First-principles data

Task: estimate the SOGGA result for Au1 Pd4 Sn1 (C2/m, monoclinic) (-0.75% uniaxial strain along [001]).
Answer: volume 15 Å³ per atom

Task: estimate the PET-MAD-S 1.6 (machine-learned potential) result for Ca4 Ga1 P1 (P4/mmm, tetragonal).
Answer: volume 30 Å³ per atom

Q: What does rMS-RPBEl give for ordered Ge0.4Si0.6 (P6_3/mmc, hexagonal)?
A: The volume is 18 Å³ per atom.

Task: estimate the GGA-PBEsol result for WH (P63/mmc).
Answer: volume 9 Å³ per atom

Q: What does PET-OMat-S (machine-learned potential) give for SrAl2Sb2 (R-3m)?
A: The volume is 31 Å³ per atom.

Task: estimate the PET-OMat-S+D3(BJ) (machine-learned potential) result for CuPt-type In0.5Ga0.5P (+1% biaxial strain in the (10-10) plane).
Answer: volume 23 Å³ per atom

Task: estimate the AM05 result for cubic MgO2 (-3% uniaxial strain along [001]).
Answer: volume 9 Å³ per atom

Q: What does SevenNet-0 (machine-learned potential) give for ordered HfRhAs0.5P0.5 (P-4m2, tetragonal)?
A: The volume is 18 Å³ per atom.